Calculated properties

Q: What does PBEsol on HSE06 geometries give for iron substituting for titanium (Fe$_\text{Ti}$) in rutile (TiO$_{2}$) (charge 0, spin 2, about D2h symmetry, nucleus: Ti with 6 O at 1.93 to 1.99 Å, 2.9 Å from the atom with the most spin, mean of 2 alike) (remark: not checked against measurements)?
A: The ⁴⁷Ti QCC is -19.1 MHz.

Q: What does hybrid DFT (HSE06) give for the titanium-vacancy pair (Ti$_\text{Si}$–V$_\text{N}$) in beta-Si$_{3}$N$_{4}$ (charge -3, spin 1, on the N site with 3 Si at a mean 1.74 Å, about Cs symmetry, nucleus: Ti with 3 N at 2.02 to 2.11 Å and 2 Si at 2.48 Å, part of the defect and with the most spin) (remark: not checked against measurements; the ground state is unsure)?
A: The ⁴⁷Ti QCC is 42.1 MHz and the EFG asymmetry parameter η is 0.71.

Q: What does PBEsol on HSE06 geometries give for a titanium interstitial defect (Ti$_\text{i}$) in m-HfO$_{2}$ (charge +1, spin 1/2, about Ci symmetry, nucleus: Ti with 6 O at 2.02 to 2.52 Å and 2 Hf at 2.51 Å, part of the defect and with the most spin) (remark: not checked against measurements)?
A: The ⁴⁷Ti QCC is 90.1 MHz.